At the MACE-MPA-0 (machine-learned potential) level, a neutral missing Al atom (site 2 of 4) in ordered In0.2Al0.8Sb (Cm, no. 8) (30-atom supercell, elemental reference states) shows a formation energy of 1.7 eV.
At the DFT-LDA level, neutral C in an interstitial position in La2TiMoN4 (P-6m2, no. 187) (32-atom supercell, elemental reference states) (remark: doubtful: it includes the strain energy of another functional's geometry) shows a formation energy of 3.0 eV.
According to PBE+D3(BJ), neutral O in an interstitial position in aluminum antimonide (AlSb) (supercell size: 54 atoms, chemical potential limit: Sb-rich) has a formation energy of -1.7 eV.
At the r2SCAN+rVV10 level, a neutral Ge vacancy in zinc-blende SiGe (F-43m) (54-atom cell, Ge-rich) (remark: doubtful) shows a formation energy of 3.4 eV.
At the DFT (PBE) level, a neutral missing Mg atom in magnesium chromite (MgCr2O4) (I4_1/amd, no. 141) (28-atom supercell, elemental reference states) shows a formation energy of 5.1 eV.
At the vdW-DF-C09 level, a neutral missing Ge atom in TiGeSi (Fdd2, no. 43) (36-atom supercell, elemental reference states) (remark: doubtful: it includes the strain energy of another functional's geometry) shows a formation energy of 2.3 eV.
According to DFT (PBE), neutral In on the Al site (site 1 of 2) in In2AlN3 (P3m1, no. 156) (36-atom supercell, elemental reference states) has a formation energy of 2.1 eV.
At the DFT-LDA level, neutral S on the W site in a sheet of tungsten disulfide (WS2) (supercell size: 36 atoms, chemical potential limit: W-rich) (remark: doubtful: it includes the strain energy of another functional's geometry) shows a formation energy of 7.3 eV.
At the PBE+D3(BJ) level, a neutral missing S atom (site 5 of 6) in ordered W0.25Mo0.75S1.5Se0.5 (P3m1, no. 156) (36-atom supercell, elemental reference states) shows a formation energy of 3.3 eV.
At the MACE-MPA-0 (machine-learned potential) level, the neutral Tl self-interstitial in TlInTe5 (I-4, no. 82) (28-atom supercell, elemental reference states) shows a formation energy of -0.4 eV.
At the rev-vdW-DF2 level, a neutral Se vacancy (site 4 of 4) in WMo3S4Se4 (Pm) (24-atom cell, from the pure elements) shows a formation energy of 2.7 eV.
According to SevenNet-0 (machine-learned potential), a neutral missing P atom (site 3 of 3) in a sheet of germanium phosphide (GeP) (supercell size: 36 atoms, chemical potential limit: Ge-rich) has a formation energy of 0.7 eV.
At the DFT (PBE) level, neutral N on the C site (site 1 of 2) in Nb4C3N (Fmm2, no. 42) (24-atom supercell, elemental reference states) shows a formation energy of -2.1 eV.
According to r2SCAN+D3(BJ)-ATM, a neutral W-on-Nb antisite in NbWMo (P3m1) (27-atom cell, from the pure elements) (remark: doubtful: it includes the strain energy of another functional's geometry) has a formation energy of 0.2 eV.
At the MACE-MPA-0 (machine-learned potential) level, a neutral missing Se atom in a sheet of gallium selenide (GaSe) (supercell size: 32 atoms, chemical potential limit: Se-rich) shows a formation energy of 2.3 eV.
At the r2SCAN+D3(BJ) level, a neutral missing Mo atom (site 1 of 2) in molybdenum ditelluride (MoTe2) (P2_1/m, no. 11) (supercell size: 24 atoms, chemical potential limit: Mo-rich) shows a formation energy of 2.4 eV.